PET-OMAD-S (machine-learned potential) predicts that HgZn3Se3Te (space group R3m, rhombohedral) has an E_f of -0.5 eV atom⁻¹.